Relaxed structures from a DFT study of H2O2 adsorbed on Ir(111) precovered with 3.1 acac per nm²

They can include metastable forms and reference structures, such as a clean host or a free molecule. Learned potentials proposed many of the starting structures, and made any amorphous part.

A slab (C25H37Ir150O12), relaxed in rev-vdW-DF2 with the first 100 atoms held:
224
Lattice="13.643 0 0 -6.8215 11.8152 0 0 0 30" pbc="T T F"
Ir 1.364 0.788 6
Ir 4.093 0.788 6
Ir 6.821 0.788 6
Ir 9.55 0.788 6
Ir 12.279 0.788 6
Ir 0 3.151 6
Ir 2.729 3.151 6
Ir 5.457 3.151 6
Ir 8.186 3.151 6
Ir 10.914 3.151 6
Ir -1.364 5.514 6
Ir 1.364 5.514 6
Ir 4.093 5.514 6
Ir 6.822 5.514 6
Ir 9.55 5.514 6
Ir -2.729 7.877 6
Ir 0 7.877 6
Ir 2.729 7.877 6
Ir 5.457 7.877 6
Ir 8.186 7.877 6
Ir -4.093 10.24 6
Ir -1.364 10.24 6
Ir 1.364 10.24 6
Ir 4.093 10.24 6
Ir 6.822 10.24 6
Ir 0 0 8.228
Ir 2.729 0 8.228
Ir 5.457 0 8.228
Ir 8.186 0 8.228
Ir 10.914 0 8.228
Ir -1.364 2.363 8.228
Ir 1.364 2.363 8.228
Ir 4.093 2.363 8.228
Ir 6.822 2.363 8.228
Ir 9.55 2.363 8.228
Ir -2.729 4.726 8.228
Ir 0 4.726 8.228
Ir 2.729 4.726 8.228
Ir 5.457 4.726 8.228
Ir 8.186 4.726 8.228
Ir -4.093 7.089 8.228
Ir -1.364 7.089 8.228
Ir 1.364 7.089 8.228
Ir 4.093 7.089 8.228
Ir 6.821 7.089 8.228
Ir -5.457 9.452 8.228
Ir -2.729 9.452 8.228
Ir 0 9.452 8.228
Ir 2.729 9.452 8.228
Ir 5.457 9.452 8.228
Ir 0 1.575 10.456
Ir 2.729 1.575 10.456
Ir 5.457 1.575 10.456
Ir 8.186 1.575 10.456
Ir 10.914 1.575 10.456
Ir -1.364 3.938 10.456
Ir 1.364 3.938 10.456
Ir 4.093 3.938 10.456
Ir 6.822 3.938 10.456
Ir 9.55 3.938 10.456
Ir -2.729 6.301 10.456
Ir 0 6.301 10.456
Ir 2.729 6.301 10.456
Ir 5.457 6.301 10.456
Ir 8.186 6.301 10.456
Ir -4.093 8.665 10.456
Ir -1.364 8.665 10.456
Ir 1.364 8.665 10.456
Ir 4.093 8.665 10.456
Ir 6.821 8.665 10.456
Ir -5.457 11.027 10.456
Ir -2.729 11.027 10.456
Ir 0 11.027 10.456
Ir 2.729 11.027 10.456
Ir 5.457 11.027 10.456
Ir 1.364 0.788 12.684
Ir 4.093 0.788 12.684
Ir 6.821 0.788 12.684
Ir 9.55 0.788 12.684
Ir 12.279 0.788 12.684
Ir 0 3.151 12.684
Ir 2.729 3.151 12.684
Ir 5.457 3.151 12.684
Ir 8.186 3.151 12.684
Ir 10.914 3.151 12.684
Ir -1.364 5.514 12.684
Ir 1.364 5.514 12.684
Ir 4.093 5.514 12.684
Ir 6.822 5.514 12.684
Ir 9.55 5.514 12.684
Ir -2.729 7.877 12.684
Ir 0 7.877 12.684
Ir 2.729 7.877 12.684
Ir 5.457 7.877 12.684
Ir 8.186 7.877 12.684
Ir -4.093 10.24 12.684
Ir -1.364 10.24 12.684
Ir 1.364 10.24 12.684
Ir 4.093 10.24 12.684
Ir 6.822 10.24 12.684
Ir 0.008 0.004 14.881
Ir 2.732 0.012 14.924
Ir 5.449 0.003 14.911
Ir 10.909 0.004 14.896
Ir -1.365 2.364 14.914
Ir 1.357 2.362 14.935
Ir 4.071 2.381 14.926
Ir 6.821 2.401 14.911
Ir 9.553 2.375 14.898
Ir 0.008 4.711 14.924
Ir 2.724 4.742 14.938
Ir 5.447 4.728 14.926
Ir 8.19 4.739 14.944
Ir 10.919 4.715 14.906
Ir -1.356 7.109 14.894
Ir 1.371 7.099 14.896
Ir 4.083 7.098 14.921
Ir 6.816 7.088 14.893
Ir 9.539 7.086 14.879
Ir 2.72 9.436 14.905
Ir 5.454 9.432 14.884
Ir 8.172 9.445 14.87
Ir -2.724 9.467 14.9
Ir 1.346 11.808 14.894
Ir 0.01 9.447 14.957
Ir 8.164 1.557 17.048
Ir -2.704 6.326 17.029
Ir -0.028 6.283 17.04
Ir -4.1 8.677 17.022
Ir 5.477 11.001 17.036
Ir 2.728 11.054 17.047
Ir -0.021 1.549 17.101
Ir 10.904 1.524 17.083
Ir 2.726 1.556 17.124
Ir 5.477 1.602 17.051
Ir 4.093 3.931 17.128
Ir 6.831 3.943 17.137
Ir -1.341 3.951 17.109
Ir 2.74 6.333 17.086
Ir 5.477 6.318 17.084
Ir 8.272 6.334 17.091
Ir -1.374 8.654 17.131
Ir 4.126 8.702 17.09
Ir -5.475 10.991 17.06
Ir -2.735 11.033 17.144
Ir 0.016 11.046 17.129
Ir 1.374 3.94 17.213
Ir 9.573 3.921 17.165
Ir 6.85 8.638 17.217
Ir 1.354 8.656 17.317
C 5.868 6.56 19.123
O 2.59 6.703 19.12
O 8.222 6.888 19.075
C 7.022 7.601 19.141
H 6.558 11.376 19.13
O 2.495 1.535 19.235
O 3.993 4.252 19.238
O 6.747 4.289 19.244
O -1.799 8.684 19.244
O 4.16 9.029 19.199
O -0.311 1.481 19.314
O 10.768 1.676 19.343
C 1.634 3.793 19.335
O -1.443 4.148 19.315
C 1.576 7.574 19.277
C -2.641 10.938 19.299
O -0.256 11.313 19.328
H 12.352 1.742 19.411
C 9.819 3.904 19.357
C 1.794 9.029 19.388
C 9.775 2.46 19.571
H 0.026 6.1 19.638
H 4.973 6.958 19.628
C -2.569 4.54 19.739
C 3.114 9.491 19.748
H -3.518 11.427 19.734
C -1.413 11.668 19.693
H 8.949 4.413 19.776
C 6.333 5.326 19.813
C -2.543 9.55 19.775
C 1.867 2.407 19.881
H 0.78 4.224 19.875
C 2.911 4.384 19.863
H 0.977 9.567 19.873
O 13.326 0.142 19.958
H 8.382 0.863 19.958
H 5.292 1.951 20.085
C 0.449 7.006 20.101
H 7.811 9.362 20.102
H 7.721 2.518 20.216
H -2.463 6.603 20.185
C 8.606 1.88 20.306
H -0.353 7.727 20.257
C 7.034 8.607 20.279
H 6.063 9.111 20.353
H 3.829 11.326 20.559
C 5.292 1.006 20.659
C -2.595 5.657 20.739
H -3.914 8.285 20.813
C 3.316 10.415 20.912
C -3.255 9.139 21.034
H 0.877 6.727 21.082
H 4.364 0.955 21.242
H 7.252 8.1 21.239
H 6.166 1.016 21.325
C 1.543 2.08 21.314
C 3.013 4.891 21.281
C 6.449 5.329 21.315
H 10.099 5.704 21.286
H 3.453 5.896 21.27
H 1.26 1.022 21.387
H 8.898 1.823 21.375
H -1.747 5.56 21.433
H 2.368 10.685 21.393
H -3.848 9.957 21.461
H 7.471 5.667 21.563
H 3.982 9.933 21.648
H 0.725 2.708 21.691
H 6.316 4.316 21.718
H 2.034 4.93 21.772
H 5.745 6.027 21.782
H -2.508 8.803 21.773
H 2.432 2.251 21.945
H 3.678 4.232 21.862

A slab (C25H37Ir150O12), relaxed in rev-vdW-DF2 with the first 100 atoms held:
224
Lattice="13.643 0 0 -6.8215 11.8152 0 0 0 30" pbc="T T F"
Ir 1.364 0.788 6
Ir 4.093 0.788 6
Ir 6.821 0.788 6
Ir 9.55 0.788 6
Ir 12.279 0.788 6
Ir 0 3.151 6
Ir 2.729 3.151 6
Ir 5.457 3.151 6
Ir 8.186 3.151 6
Ir 10.914 3.151 6
Ir -1.364 5.514 6
Ir 1.364 5.514 6
Ir 4.093 5.514 6
Ir 6.822 5.514 6
Ir 9.55 5.514 6
Ir -2.729 7.877 6
Ir 0 7.877 6
Ir 2.729 7.877 6
Ir 5.457 7.877 6
Ir 8.186 7.877 6
Ir -4.093 10.24 6
Ir -1.364 10.24 6
Ir 1.364 10.24 6
Ir 4.093 10.24 6
Ir 6.822 10.24 6
Ir 0 0 8.228
Ir 2.729 0 8.228
Ir 5.457 0 8.228
Ir 8.186 0 8.228
Ir 10.914 0 8.228
Ir -1.364 2.363 8.228
Ir 1.364 2.363 8.228
Ir 4.093 2.363 8.228
Ir 6.822 2.363 8.228
Ir 9.55 2.363 8.228
Ir -2.729 4.726 8.228
Ir 0 4.726 8.228
Ir 2.729 4.726 8.228
Ir 5.457 4.726 8.228
Ir 8.186 4.726 8.228
Ir -4.093 7.089 8.228
Ir -1.364 7.089 8.228
Ir 1.364 7.089 8.228
Ir 4.093 7.089 8.228
Ir 6.821 7.089 8.228
Ir -5.457 9.452 8.228
Ir -2.729 9.452 8.228
Ir 0 9.452 8.228
Ir 2.729 9.452 8.228
Ir 5.457 9.452 8.228
Ir 0 1.575 10.456
Ir 2.729 1.575 10.456
Ir 5.457 1.575 10.456
Ir 8.186 1.575 10.456
Ir 10.914 1.575 10.456
Ir -1.364 3.938 10.456
Ir 1.364 3.938 10.456
Ir 4.093 3.938 10.456
Ir 6.822 3.938 10.456
Ir 9.55 3.938 10.456
Ir -2.729 6.301 10.456
Ir 0 6.301 10.456
Ir 2.729 6.301 10.456
Ir 5.457 6.301 10.456
Ir 8.186 6.301 10.456
Ir -4.093 8.665 10.456
Ir -1.364 8.665 10.456
Ir 1.364 8.665 10.456
Ir 4.093 8.665 10.456
Ir 6.821 8.665 10.456
Ir -5.457 11.027 10.456
Ir -2.729 11.027 10.456
Ir 0 11.027 10.456
Ir 2.729 11.027 10.456
Ir 5.457 11.027 10.456
Ir 1.364 0.788 12.684
Ir 4.093 0.788 12.684
Ir 6.821 0.788 12.684
Ir 9.55 0.788 12.684
Ir 12.279 0.788 12.684
Ir 0 3.151 12.684
Ir 2.729 3.151 12.684
Ir 5.457 3.151 12.684
Ir 8.186 3.151 12.684
Ir 10.914 3.151 12.684
Ir -1.364 5.514 12.684
Ir 1.364 5.514 12.684
Ir 4.093 5.514 12.684
Ir 6.822 5.514 12.684
Ir 9.55 5.514 12.684
Ir -2.729 7.877 12.684
Ir 0 7.877 12.684
Ir 2.729 7.877 12.684
Ir 5.457 7.877 12.684
Ir 8.186 7.877 12.684
Ir -4.093 10.24 12.684
Ir -1.364 10.24 12.684
Ir 1.364 10.24 12.684
Ir 4.093 10.24 12.684
Ir 6.822 10.24 12.684
Ir 5.459 0.018 14.897
Ir 8.194 0.01 14.902
Ir 10.902 0.008 14.926
Ir 1.344 2.354 14.882
Ir 4.097 2.371 14.906
Ir 6.817 2.373 14.928
Ir 9.551 2.358 14.905
Ir 12.273 2.355 14.904
Ir -2.72 4.743 14.916
Ir 0.009 4.739 14.893
Ir 2.73 4.726 14.909
Ir 5.454 4.723 14.906
Ir 8.178 4.725 14.893
Ir -4.084 7.104 14.91
Ir -1.362 7.088 14.934
Ir 1.361 7.088 14.896
Ir 4.069 7.087 14.926
Ir 6.819 7.124 14.915
Ir -2.732 9.441 14.905
Ir -0.014 9.443 14.899
Ir 5.43 9.441 14.939
Ir 2.723 9.467 14.923
Ir 8.176 9.462 14.947
Ir -4.113 11.807 14.887
Ir 6.808 11.809 14.899
Ir 2.727 1.574 17.032
Ir 8.178 6.283 17.048
Ir -0.019 11.013 17.039
Ir -2.708 11.052 17.044
Ir 5.462 1.542 17.131
Ir 8.193 1.578 17.132
Ir 10.943 1.605 17.095
Ir -1.326 3.929 17.071
Ir 1.347 3.882 17.053
Ir 6.859 3.954 17.11
Ir 9.56 3.972 17.059
Ir 2.747 6.214 17.088
Ir -2.699 6.268 17.148
Ir 5.48 6.318 17.052
Ir -4.085 8.649 17.148
Ir 4.056 8.632 17.132
Ir -1.348 8.665 17.107
Ir 1.347 8.678 17.101
Ir 6.809 8.658 17.148
Ir 2.722 11.04 17.119
Ir 5.447 11.024 17.088
Ir -5.393 11.055 17.096
Ir 0.008 1.535 17.23
Ir 4.103 3.91 17.155
Ir 0.055 6.296 17.206
C 0.116 0.472 19.145
O 2.257 6.018 19.06
C 1.031 6.675 19.131
C 1.346 8.197 19.131
C 5.771 11.252 19.136
O -5.52 11.566 19.079
O 10.773 1.826 19.23
O 5.238 1.583 19.291
C 8.379 1.55 19.272
C 4.247 3.774 19.301
O 6.629 4.19 19.275
O -3.016 6.311 19.306
C -3.97 8.524 19.295
O 3.75 8.59 19.251
O -1.59 8.887 19.321
O 6.642 8.979 19.264
O 2.419 11.109 19.287
C 5.449 4.616 19.519
C 9.633 2.283 19.564
H 0.556 8.758 19.646
C -2.772 9.336 19.551
H 4.886 11.674 19.635
H 7.526 2.071 19.721
H 3.361 4.247 19.744
H -4.85 9.004 19.733
C 8.476 0.168 19.773
C 4.483 2.427 19.837
C -3.794 7.157 19.812
C 2.646 8.435 19.823
C 6.188 10.004 19.826
H 6.035 6.635 20.019
H 0.931 2.214 20.121
H 0.076 5.025 20.122
H -2.086 11.273 20.135
H 4.279 6.287 20.184
H -0.822 6.561 20.237
H -3.875 11.078 20.165
C 0.126 1.481 20.282
H -0.831 2.016 20.328
C 5.289 5.883 20.311
C 0.179 6.112 20.257
H 8.655 4.001 20.4
H 10.458 4.091 20.358
C -2.912 10.588 20.357
C 9.59 3.438 20.516
H 6.631 0.054 20.816
H 8.101 6.454 20.776
H 2.889 1.6 20.965
H -0.882 8.953 21.011
C 0.872 11.656 21.009
C 9.11 6.796 21.068
H 0.3 0.968 21.249
C 3.869 2.069 21.16
H 0.664 6.304 21.236
C 2.679 8.393 21.327
C 6.159 9.97 21.329
H 0.995 10.613 21.311
H 5.438 5.629 21.381
H -2.863 10.3 21.425
H 9.623 3.036 21.549
H 9.612 5.977 21.596
H 2.965 7.369 21.626
H 4.489 1.338 21.695
H 9 7.666 21.728
H 6.124 8.937 21.698
H 3.44 9.081 21.717
H 7.09 10.442 21.692
H 5.32 10.556 21.726
H 8.002 0.504 21.835
H 3.697 2.959 21.779
H 1.697 8.601 21.769
O -0.686 8.873 21.983
H -1.304 7.092 22.256
O -1.747 7.956 22.394

A slab (C25H37Ir150O12), relaxed in rev-vdW-DF2 with the first 100 atoms held:
224
Lattice="13.643 0 0 -6.8215 11.8152 0 0 0 30" pbc="T T F"
Ir 1.364 0.788 6
Ir 4.093 0.788 6
Ir 6.821 0.788 6
Ir 9.55 0.788 6
Ir 12.279 0.788 6
Ir 0 3.151 6
Ir 2.729 3.151 6
Ir 5.457 3.151 6
Ir 8.186 3.151 6
Ir 10.914 3.151 6
Ir -1.364 5.514 6
Ir 1.364 5.514 6
Ir 4.093 5.514 6
Ir 6.822 5.514 6
Ir 9.55 5.514 6
Ir -2.729 7.877 6
Ir 0 7.877 6
Ir 2.729 7.877 6
Ir 5.457 7.877 6
Ir 8.186 7.877 6
Ir -4.093 10.24 6
Ir -1.364 10.24 6
Ir 1.364 10.24 6
Ir 4.093 10.24 6
Ir 6.822 10.24 6
Ir 0 0 8.228
Ir 2.729 0 8.228
Ir 5.457 0 8.228
Ir 8.186 0 8.228
Ir 10.914 0 8.228
Ir -1.364 2.363 8.228
Ir 1.364 2.363 8.228
Ir 4.093 2.363 8.228
Ir 6.822 2.363 8.228
Ir 9.55 2.363 8.228
Ir -2.729 4.726 8.228
Ir 0 4.726 8.228
Ir 2.729 4.726 8.228
Ir 5.457 4.726 8.228
Ir 8.186 4.726 8.228
Ir -4.093 7.089 8.228
Ir -1.364 7.089 8.228
Ir 1.364 7.089 8.228
Ir 4.093 7.089 8.228
Ir 6.821 7.089 8.228
Ir -5.457 9.452 8.228
Ir -2.729 9.452 8.228
Ir 0 9.452 8.228
Ir 2.729 9.452 8.228
Ir 5.457 9.452 8.228
Ir 0 1.575 10.456
Ir 2.729 1.575 10.456
Ir 5.457 1.575 10.456
Ir 8.186 1.575 10.456
Ir 10.914 1.575 10.456
Ir -1.364 3.938 10.456
Ir 1.364 3.938 10.456
Ir 4.093 3.938 10.456
Ir 6.822 3.938 10.456
Ir 9.55 3.938 10.456
Ir -2.729 6.301 10.456
Ir 0 6.301 10.456
Ir 2.729 6.301 10.456
Ir 5.457 6.301 10.456
Ir 8.186 6.301 10.456
Ir -4.093 8.665 10.456
Ir -1.364 8.665 10.456
Ir 1.364 8.665 10.456
Ir 4.093 8.665 10.456
Ir 6.821 8.665 10.456
Ir -5.457 11.027 10.456
Ir -2.729 11.027 10.456
Ir 0 11.027 10.456
Ir 2.729 11.027 10.456
Ir 5.457 11.027 10.456
Ir 1.364 0.788 12.684
Ir 4.093 0.788 12.684
Ir 6.821 0.788 12.684
Ir 9.55 0.788 12.684
Ir 12.279 0.788 12.684
Ir 0 3.151 12.684
Ir 2.729 3.151 12.684
Ir 5.457 3.151 12.684
Ir 8.186 3.151 12.684
Ir 10.914 3.151 12.684
Ir -1.364 5.514 12.684
Ir 1.364 5.514 12.684
Ir 4.093 5.514 12.684
Ir 6.822 5.514 12.684
Ir 9.55 5.514 12.684
Ir -2.729 7.877 12.684
Ir 0 7.877 12.684
Ir 2.729 7.877 12.684
Ir 5.457 7.877 12.684
Ir 8.186 7.877 12.684
Ir -4.093 10.24 12.684
Ir -1.364 10.24 12.684
Ir 1.364 10.24 12.684
Ir 4.093 10.24 12.684
Ir 6.822 10.24 12.684
Ir 5.46 0.018 14.892
Ir 8.198 0.011 14.901
Ir 10.905 0.008 14.924
Ir 1.344 2.354 14.885
Ir 4.096 2.371 14.907
Ir 6.818 2.374 14.928
Ir 9.553 2.358 14.906
Ir 12.276 2.356 14.904
Ir -2.718 4.745 14.915
Ir 0.011 4.741 14.896
Ir 2.73 4.724 14.916
Ir 5.453 4.723 14.907
Ir 8.178 4.726 14.889
Ir -4.086 7.104 14.906
Ir -1.365 7.09 14.932
Ir 1.36 7.086 14.899
Ir 4.062 7.081 14.937
Ir 6.815 7.122 14.916
Ir -2.733 9.444 14.9
Ir -0.015 9.445 14.896
Ir 5.43 9.439 14.941
Ir 2.725 9.466 14.92
Ir 8.173 9.462 14.944
Ir -4.113 11.808 14.885
Ir 6.808 11.809 14.9
Ir 2.729 1.575 17.035
Ir 8.177 6.285 17.044
Ir -0.017 11.018 17.033
Ir -2.71 11.055 17.039
Ir 5.466 1.542 17.124
Ir 8.199 1.58 17.136
Ir 10.947 1.605 17.095
Ir -1.325 3.93 17.072
Ir 1.345 3.884 17.061
Ir 6.869 3.954 17.106
Ir 9.564 3.974 17.055
Ir 2.734 6.207 17.129
Ir -2.704 6.27 17.144
Ir 5.476 6.313 17.06
Ir 4.054 8.628 17.136
Ir -4.087 8.651 17.136
Ir -1.353 8.671 17.098
Ir 1.351 8.683 17.086
Ir 6.809 8.655 17.147
Ir 2.728 11.04 17.114
Ir 5.45 11.023 17.091
Ir -5.39 11.052 17.091
Ir 0.015 1.532 17.238
Ir 4.109 3.909 17.162
Ir 0.045 6.308 17.201
C 0.941 6.75 19.146
C 1.331 8.251 19.119
C 5.785 11.243 19.138
O -5.5 11.533 19.076
C 0.143 0.449 19.152
O 10.794 1.814 19.235
O 2.128 6.005 19.152
O -1.559 8.977 19.241
O 5.282 1.56 19.261
C 8.399 1.56 19.296
C 4.342 3.78 19.285
O 6.706 4.244 19.274
O -3.039 6.338 19.281
C -3.938 8.582 19.276
O 3.742 8.589 19.255
O 6.649 8.967 19.263
O 2.447 11.125 19.281
C 5.519 4.652 19.523
C 9.662 2.27 19.586
H 0.547 8.833 19.622
C -2.725 9.383 19.557
H 4.905 11.674 19.639
C 8.445 0.158 19.731
H 7.552 2.092 19.736
H -4.809 9.068 19.727
H 3.469 4.214 19.77
C -3.782 7.209 19.796
C 2.628 8.47 19.817
C 6.192 9.991 19.825
C 4.619 2.445 19.853
H 6.078 6.663 20.071
H 1.017 2.144 20.153
H -0.329 5.31 20.167
H 4.322 6.3 20.203
H -0.918 6.992 20.188
C 0.177 1.451 20.291
H -0.756 2.028 20.331
C 5.333 5.9 20.335
C -0.026 6.363 20.253
H -3.806 11.087 20.3
H -2.015 11.267 20.268
H 8.704 3.997 20.429
H 10.507 4.071 20.379
C 9.634 3.425 20.541
H 1.891 4.877 20.488
C -2.844 10.576 20.453
H 0.219 10.617 20.631
H 8.163 6.416 20.787
C 0.756 11.543 20.883
C 9.14 6.848 21.065
H 6.858 0.505 21.159
H 3.077 1.978 21.23
H 0.441 6.521 21.245
H 0.317 0.926 21.258
C 4.164 2.167 21.253
O 1.834 4.245 21.268
C 2.639 8.451 21.32
C 6.154 9.954 21.328
H 5.452 5.628 21.404
H -2.795 10.225 21.504
H 9.669 3.021 21.572
H 9.7 6.087 21.622
H 2.742 7.397 21.639
H 4.674 1.291 21.669
H 8.954 7.731 21.692
H 1.696 8.833 21.732
H 6.122 8.919 21.695
H 3.491 9.017 21.714
H 7.079 10.432 21.697
H 5.309 10.535 21.72
H 1.407 11.331 21.749
H 4.297 3.049 21.896
O 2.556 5.005 22.297
H 1.826 5.166 22.925

A slab (C25H37Ir150O12), relaxed in rev-vdW-DF2 with the first 100 atoms held:
224
Lattice="13.643 0 0 -6.8215 11.8152 0 0 0 30" pbc="T T F"
Ir 1.364 0.788 6
Ir 4.093 0.788 6
Ir 6.821 0.788 6
Ir 9.55 0.788 6
Ir 12.279 0.788 6
Ir 0 3.151 6
Ir 2.729 3.151 6
Ir 5.457 3.151 6
Ir 8.186 3.151 6
Ir 10.914 3.151 6
Ir -1.364 5.514 6
Ir 1.364 5.514 6
Ir 4.093 5.514 6
Ir 6.822 5.514 6
Ir 9.55 5.514 6
Ir -2.729 7.877 6
Ir 0 7.877 6
Ir 2.729 7.877 6
Ir 5.457 7.877 6
Ir 8.186 7.877 6
Ir -4.093 10.24 6
Ir -1.364 10.24 6
Ir 1.364 10.24 6
Ir 4.093 10.24 6
Ir 6.822 10.24 6
Ir 0 0 8.228
Ir 2.729 0 8.228
Ir 5.457 0 8.228
Ir 8.186 0 8.228
Ir 10.914 0 8.228
Ir -1.364 2.363 8.228
Ir 1.364 2.363 8.228
Ir 4.093 2.363 8.228
Ir 6.822 2.363 8.228
Ir 9.55 2.363 8.228
Ir -2.729 4.726 8.228
Ir 0 4.726 8.228
Ir 2.729 4.726 8.228
Ir 5.457 4.726 8.228
Ir 8.186 4.726 8.228
Ir -4.093 7.089 8.228
Ir -1.364 7.089 8.228
Ir 1.364 7.089 8.228
Ir 4.093 7.089 8.228
Ir 6.821 7.089 8.228
Ir -5.457 9.452 8.228
Ir -2.729 9.452 8.228
Ir 0 9.452 8.228
Ir 2.729 9.452 8.228
Ir 5.457 9.452 8.228
Ir 0 1.575 10.456
Ir 2.729 1.575 10.456
Ir 5.457 1.575 10.456
Ir 8.186 1.575 10.456
Ir 10.914 1.575 10.456
Ir -1.364 3.938 10.456
Ir 1.364 3.938 10.456
Ir 4.093 3.938 10.456
Ir 6.822 3.938 10.456
Ir 9.55 3.938 10.456
Ir -2.729 6.301 10.456
Ir 0 6.301 10.456
Ir 2.729 6.301 10.456
Ir 5.457 6.301 10.456
Ir 8.186 6.301 10.456
Ir -4.093 8.665 10.456
Ir -1.364 8.665 10.456
Ir 1.364 8.665 10.456
Ir 4.093 8.665 10.456
Ir 6.821 8.665 10.456
Ir -5.457 11.027 10.456
Ir -2.729 11.027 10.456
Ir 0 11.027 10.456
Ir 2.729 11.027 10.456
Ir 5.457 11.027 10.456
Ir 1.364 0.788 12.684
Ir 4.093 0.788 12.684
Ir 6.821 0.788 12.684
Ir 9.55 0.788 12.684
Ir 12.279 0.788 12.684
Ir 0 3.151 12.684
Ir 2.729 3.151 12.684
Ir 5.457 3.151 12.684
Ir 8.186 3.151 12.684
Ir 10.914 3.151 12.684
Ir -1.364 5.514 12.684
Ir 1.364 5.514 12.684
Ir 4.093 5.514 12.684
Ir 6.822 5.514 12.684
Ir 9.55 5.514 12.684
Ir -2.729 7.877 12.684
Ir 0 7.877 12.684
Ir 2.729 7.877 12.684
Ir 5.457 7.877 12.684
Ir 8.186 7.877 12.684
Ir -4.093 10.24 12.684
Ir -1.364 10.24 12.684
Ir 1.364 10.24 12.684
Ir 4.093 10.24 12.684
Ir 6.822 10.24 12.684
Ir 5.46 0.017 14.896
Ir 8.193 0.01 14.902
Ir 10.903 0.007 14.925
Ir 1.347 2.356 14.881
Ir 4.099 2.379 14.909
Ir 6.812 2.375 14.938
Ir 9.551 2.356 14.906
Ir 12.276 2.354 14.903
Ir -2.723 4.742 14.911
Ir 0.008 4.739 14.893
Ir 2.741 4.719 14.921
Ir 5.45 4.722 14.898
Ir 8.17 4.717 14.905
Ir -4.088 7.099 14.906
Ir -1.364 7.086 14.929
Ir 1.358 7.089 14.892
Ir 4.063 7.086 14.925
Ir 6.817 7.125 14.912
Ir -2.735 9.44 14.902
Ir -0.016 9.445 14.897
Ir 5.428 9.441 14.938
Ir 2.721 9.465 14.918
Ir 8.174 9.464 14.942
Ir -4.112 11.811 14.887
Ir 6.81 11.811 14.9
Ir 2.729 1.581 17.034
Ir 5.485 6.33 17.037
Ir 8.175 6.282 17.047
Ir -2.712 11.046 17.038
Ir -0.023 11.013 17.037
Ir 5.451 1.529 17.139
Ir 8.192 1.574 17.131
Ir 10.944 1.598 17.093
Ir -1.327 3.924 17.071
Ir 1.344 3.884 17.053
Ir 6.855 3.943 17.13
Ir 9.562 3.972 17.052
Ir 2.73 6.22 17.087
Ir -2.702 6.263 17.142
Ir -4.091 8.645 17.136
Ir 4.05 8.634 17.13
Ir -1.357 8.661 17.098
Ir 1.342 8.676 17.096
Ir 6.813 8.661 17.142
Ir 2.723 11.033 17.115
Ir 5.45 11.024 17.091
Ir -5.386 11.055 17.096
Ir 0.012 1.532 17.236
Ir 0.038 6.298 17.194
Ir 4.125 3.94 17.301
O 2.186 5.997 19.048
C 0.984 6.686 19.13
C 1.321 8.207 19.127
C 5.794 11.243 19.137
O -5.489 11.561 19.086
C 0.142 0.461 19.151
O 10.764 1.757 19.239
O 6.415 3.997 19.195
C 5.142 4.455 19.25
O 3.73 8.579 19.248
O 5.202 1.45 19.319
C 8.369 1.501 19.282
O -3.039 6.311 19.291
C -3.945 8.544 19.277
O -1.556 8.891 19.251
O 6.648 8.963 19.258
O 2.438 11.083 19.274
C 4.006 3.512 19.376
C 9.625 2.238 19.54
H 5.718 6.528 19.576
H 0.523 8.755 19.647
C -2.713 9.3 19.581
H 4.911 11.667 19.637
C 8.451 0.114 19.75
H 7.513 2.019 19.716
H -4.807 9.046 19.725
H 3.121 3.962 19.84
C -3.826 7.162 19.776
C 2.619 8.446 19.815
C 6.203 9.99 19.822
C 4.375 2.208 19.892
C 5.037 5.767 19.995
H 4.013 6.146 20
H 0.954 2.201 20.136
H 8.716 4.091 20.123
H -0.079 5.097 20.122
C 0.143 1.473 20.285
H -0.813 2.01 20.32
H 10.507 4.04 20.28
C 0.13 6.167 20.272
H -0.822 6.709 20.326
H -3.778 10.992 20.336
H -1.985 11.161 20.334
C 9.579 3.467 20.391
C -2.822 10.475 20.496
H 7.988 6.538 20.646
H 0.214 10.63 20.698
H 6.694 3.547 20.87
C 0.819 11.516 20.947
H 5.367 5.569 21.035
C 9.008 6.794 20.986
H 2.874 1.3 21.085
C 3.834 1.821 21.238
H 0.669 6.285 21.233
H 6.995 0.512 21.299
H 0.302 0.96 21.255
C 2.645 8.419 21.319
C 6.171 9.951 21.325
H 9.444 3.16 21.446
H 9.425 5.922 21.5
H -2.795 10.107 21.542
H 2.834 7.377 21.631
H 8.916 7.645 21.676
H 1.683 8.726 21.746
H 6.145 8.915 21.689
H 3.459 9.044 21.708
H 7.095 10.433 21.693
H 5.324 10.528 21.721
H 4.523 1.148 21.762
O 6.632 3.16 21.792
H 1.511 11.23 21.757
H 3.642 2.711 21.851
O 7.229 4.232 22.597
H 6.458 4.484 23.14
